DFT results

With TASK, we obtain for Zr₃TiO₈ (Pm) a median photon energy hν for optical transitions of 8.623 eV.
With DD-r2SCANH, we obtain for orthorhombic SrZrO₃ (Pnma) a median photon energy hν for optical transitions of 11.06 eV.
With SCAN, we obtain for ScInW₂O₈ (P3̄m1) a median photon energy hν for optical transitions of 7.234 eV.
Calculations on Na₂Sb₂Se₃S (Pm) with HSE06 hybrid DFT yield a median photon energy hν for optical transitions of 4.118 eV and a ΔH_mix relative to NaSbSe₂ (R3̄m) and NaSbS₂ (R3̄m) of 2.362 meV atom⁻¹.
With r2SCAN meta-GGA, we obtain for Ta₂NbVO₁₀ (P4̄m2) a median photon energy hν for optical transitions of 6.470 eV and a ΔH_mix relative to TaVO₅ (P4/n) and TaNbO₅ (P4/n) of 11.65 meV atom⁻¹.
Calculations on Sr₂In₃GaS₈ (P222) with HSE06 hybrid DFT yield a median photon energy hν for optical transitions of 7.138 eV and a ΔH_mix relative to SrIn₂S₄ (I422) and SrGa₂S₄ (I422) of 6.969 meV atom⁻¹.
Calculations on SrGa₂S₄ (I422) with r2SCAN meta-GGA yield a median photon energy hν for optical transitions of 6.777 eV.
With HSE06+BSE, we obtain for SrY₂F₈ (C2/m) a median photon energy hν for optical transitions of 11.04 eV.